Computed values

Q: What does LAK with a full core hole on r²SCAN geometries give for an O atom (of a hydroxyl; neighbours Ga at 1.88 Å (which has 4 O), Zn at 2.09 Å (4 O), Zn at 2.39 Å (4 O); H at 0.974 Å; 0.97 Å from the defect) at interstitial H (charge +1; as a hydroxyl; nearest metals Zn at 2.6 Å, Ga at 2.6 Å, Zn at 2.7 Å, In at 2.8 Å and In at 3.2 Å) in amorphous InGaZnO4 (cooled at 3 K/ps) (remark: such values missed their lab check; a learned potential made the glass; includes a lasting rearrangement of the glass)?
A: The O K-edge XAS onset shift vs. the same atom in the defect-free structure is 1.80 eV and the O K-edge absorption centroid shift relative to the same atom without the defect is 0.80 eV.